baddeleyite (ZrO2), Ge–Sr complex (Ge_Zr–Sr_Zr), charge -1, spin 1/2, about C1 symmetry, nucleus: Ge with 6 O at 1.85 to 2.05 Å, part of the defect, 2.92 Å from the atom with the most spin
functional: PBEsol on HSE06 geometries
remark: this charge is never the stable one
germanium-73 quadrupole coupling constant (QCC): 8.97 MHz
site spin magnetisation (Voronoi-cell integration): -0.003 electrons

rutile GeO2 (P42/mnm, No. 136), Co substituting for Ge, charge -2, spin 3/2, about D2h symmetry, nucleus: Ge with 6 O at 1.81 to 1.96 Å, 3.4 Å from the atom with the most spin, mean of 4 alike
functional: r2SCAN on HSE06 geometries
germanium-73 quadrupole coupling constant (QCC): -12.0 MHz
site spin magnetisation (Voronoi-cell integration): 0.002 electrons

cubic diamond (C), Be–Ge complex (Be_C–Ge_C), charge -1, spin 1/2, about C3v symmetry, nucleus: Ge with 3 C at 1.80 Å and 1 Be at 1.88 Å, part of the defect and with the most spin
functional: PBEsol on HSE06 geometries
germanium-73 quadrupole coupling constant (QCC): 8.50 MHz
site spin magnetisation (Voronoi-cell integration): 0.243 electrons